Q: What does DFT (r2SCAN) give for one C atom captured by the Ta monovacancy in tantalum disilicide (P6₂22, #180) (C coordinated by 4 Si)?
A: The minimum C-Si distance is 1.86 Å and the C offset from the closest perfect-lattice Ta position (a vacancy) is 1.25 Å.